First-principles data

At the r2SCAN+D3(BJ) level, neutral S(Mo) (site 4 of 4) in Mo4S6TeSe (Cm, No. 8) (24-atom supercell, elemental reference states) shows a formation energy of 5.4 eV.

At the vdW-DF-cx level, neutral Va(P) (next to 3 Nb and 3 Ta) in TaNb2P3 (P-6m2, No. 187) (24-atom supercell, elemental reference states) (remark: doubtful: it includes the strain energy of another functional's geometry) shows a formation energy of 4.6 eV.